HSE06 gives a substitutional Cl impurity at the As site in GaAs (net magnetization 1 μB (q = +1), 0 μB (q = 0)) (remark: one charge is never the lowest (negative U); one vibration describes it poorly; from an extrapolated curve; such barriers missed their lab check, and real ones can be far lower) an activation barrier for capture of an electron at charge +1, Marcus model of 0.06 eV, a classical h⁺ capture barrier (CCD curve crossing, q_initial = 0) of 0.04 eV and a nonradiative hole capture barrier in the Marcus approximation, charge state 0 before capture of 0.00 eV.
B3LYP-D4/C-PCM gives Si-C bond cleavage of the SiF3-C6H5 cluster by F⁻ in aqueous solution (pristine or plasma-exposed low-k film model) (associative attack at 1 molar etchant, with 3 more water molecules included explicitly) (remark: this method missed its lab check) a rise in G at 25 °C evaluated between the same two points as the ωB97M-V barrier of 126.2 kJ mol⁻¹.
LAK on r2SCAN geometries gives an O atom (bonded to 1 In and 2 Ga; 2.31 Å from the defect) at an O vacancy holding two H (charge 0; as two H on metals; the missing O was bonded to 1 In and 2 Ga; nearest metals Ga at 1.6 Å, Ga at 2.1 Å, In at 2.4 Å, Ga at 3.2 Å and Ga at 3.6 Å) in amorphous In-Ga oxide (In:Ga = 1:5) (remark: such values missed their lab check; a learned potential made the glass) a ¹⁷O quadrupole coupling C_Q (eQV_zz/h) of 4.52 MHz.
rev-vdW-DF2 gives an ordered monolayer of the aminosilane C16H37NSi (O-H* + R-SiMe2(NMe2) → O-SiMe2R* + HNMe2, R = dodecyl) on hydroxyl-covered m-HfO2(001) bearing 7.6 bridging OH/nm² (areal density 2.53 nm⁻², 2-molecule supercell) a count of tail torsion angles in the gauche state of 1 per cell, a mean number of adsorbate–substrate bonds of 1 per molecule and a mean Si_ads–O_surf bond length of 1.69 angstrom.
r2SCAN+rVV10 gives the etch step (*Ge)SiBr3 + H2O(g) → *GeH + SiBr3(OH)(g) (H2O breaking the last Si-Ge back bond) on hydrogen-terminated germanium (111) with one Ge-H bond per top-layer atom (cell area 1.25 nm²) a dipole change Δμ per cell along the outward surface normal (TS minus starting surface) of 0.39 e Å, a q_Hirshfeld(reacting Ge, TS) of -0.08 e, a q_Hirshfeld(reacting Si, TS) of 0.33 e, a q_Hirshfeld(reacting O, TS) of -0.13 e, a q_Hirshfeld(reacting H, TS) of 0.09 e and a change in outward dipole moment per cell after the reaction step and removal of any gaseous product, relative to the surface before the step of 0.18 e Å.
r2SCAN+rVV10 predicts that the reaction Hf(OiPr)3* + F* + iPrOH(g) → Hf(OiPr)4* + HF(g) at a top Hf atom (originally bonded to 6 F) on (100) HfF4 (1.52 nm² supercell) (remark: not checked against measurements; a state may be metastable) has a ΔE of ligand uptake of 0.42 eV.
r2SCAN predicts that S diffusing interstitially in PtAl2 in Fm-3m, #225 (in its equilibrium configuration S kicks out a host Pt and occupies its site, at the rate-limiting transition state for 3D diffusion, S coordinated by 1 Pt and 6 Al, host Pt displaced off-lattice) has a lower vibrational energy ħω of S perpendicular to the migration path (host atoms fixed) of 38 meV and an upper local-mode energy ħω_⊥ of sulfur transverse to the path (frozen host) of 49 meV.
harmonic transition-state theory on optB88-vdW//rev-vdW-DF2 gives the reaction SiH2Cl2* → SiH2Cl* + Cl* on Si-terminated PtSi(011) (axes b < a < c) precovered with 3.8 CH3 per nm² (supercell area of 1.58 nm²) (remark: the same calculation in rev-vdW-DF2 missed its lab check on clean surfaces' barriers) a log10 of the forward rate constant in s⁻¹ at 200 °C of 7.3, a log10 of the forward rate constant in s⁻¹ at 300 °C of 8.1, a log10 of the forward rate constant in s⁻¹ at 400 °C of 8.6, a log10 of the reverse rate constant in s⁻¹ at 300 °C, per site at unit coverages of -3.2 and a base-10 logarithm of the reaction probability per incident gas molecule at 300 °C, if not blocked by the layer of -3.3.
PBE0-D3(BJ)/SMD//B3LYP-D4 predicts that the breaking of the Si-Si bond by HF in aqueous solution (SiGe modeled as the cluster SiF3-Si(SiH3)(GeH3)2) (associative attack at 1 molar etchant, with 3 more water molecules included explicitly) (remark: this method missed its lab check; in ωB97M-V/SMD it lies below a neighboring minimum, so is no barrier from that side) has a first transition-state free energy with respect to infinitely separated reactants (silicon–fluorine bond formation and hydrogen transfer, 25 °C) of 31.5 kJ mol⁻¹.
ωB97M-V/SMD//B3LYP-D4 gives the first transition state in the aqueous cleavage of the Si-O bond of Si(OH)3-OH by water (helped by ethylenediamine) (3 further explicit waters, etchant at 1 mol/L, associative path; at this point: Si-O forms and H transfer) a Si-O Wiberg bond order (bond to the leaving group) of 0.73, an IAO charge on the central Si atom of 1.87 e, a net atomic charge of the leaving O from IAO population analysis of -0.93 e and a Wiberg index of the developing Si···O bond of 0.34.
PBE0-D3(BJ) on r2SCAN+rVV10 geometries predicts that the reaction B-O + HCl → B-Cl + H-O of one molecule with one B-O bond in borosilicate glass with four B to 15 Si (modelled as Si30B8O72) (at one 1.37 Å bond picked for a low transition state, with the attacked B bonded to 3 O, and the leaving O to 1 B and 1 Si at an angle of 130° to the bond) (remark: the same calculation in r2SCAN+rVV10 missed its lab check on reaction energies; the glass is a bond-switching model; the attacked bond doesn't fully break) has a reaction energy relative to the gas-phase molecule and the pristine glass (negative = exothermic) of 0.10 eV.
r2SCAN predicts that a substitutional B impurity at the Al site neighboring a substitutional Zr impurity at the Al site in AlN (charge -1, Cs symmetry, atom: the defect's B, with 3 N as neighbours) has an ω_E (stiffest axis, all other atoms clamped) of 958 1/cm, a middle principal Einstein frequency of the atom with the rest of the lattice held fixed of 796 1/cm and an Einstein-oscillator wavenumber ν̃_E for one atom vibrating along its axis of smallest force constant in an otherwise rigid lattice of 558 1/cm.
HSE06 (partly with r2SCAN force constants) + T-matrix and Boltzmann transport gives a substitutional Se impurity at the O site in cassiterite (SnO2) (uncharged defect, selenium relaxed away from the ideal site, mean over crystal directions) (remark: the same calculation in r2SCAN missed its lab check) a defect concentration for a 10% reduction in lattice thermal conductivity at 300 K of 1.9e+19 per cm³ and a defect concentration for a 50% reduction in lattice thermal conductivity at 300 K of 2.9e+20 per cm³.
ωB97M-V//ωB97X-D3(BJ) predicts that the gas-phase dissociation Mo(CO)5(py)⁺ → Mo(CO)5⁺ + pyridine (py: pyridine) (remark: not checked against measurements; far from the other functionals) has an energy of dissociation at 0 K of 2.35 eV.
RPBE//rev-vdW-DF2 predicts that the reaction Ti(N(CH3)2)3(Cp)* → Ti(CH3NCH2)(N(CH3)2)2(Cp)* + H* on Si-terminated C54-TiSi2(111) precovered with 8.8 Cl per nm² (supercell area of 1.82 nm²) (remark: the surface itself rearranges; counts from the reactant's rearranged layer; may include a further rebuilding of the surface; any barrier to entering the layer is left out; only an estimate, as no saddle converged) has a transition-state energy referenced to the vapour-phase reactant of 1.34 eV.
r2SCAN on HSE06 geometries gives a substitutional La impurity at the Zr site neighboring a substitutional Y impurity at the Zr site in zircon (ZrSiO4) (0 charge state, S = 1, near-C1 symmetry) (remark: the defect's images may have set the spin's place) a total lanthanum spin population of 0.02 electrons, a total oxygen spin population of 2.05 electrons, a total silicon spin population of -0.03 electrons, a total yttrium spin population of 0.00 electrons and a total zirconium spin population of -0.03 electrons.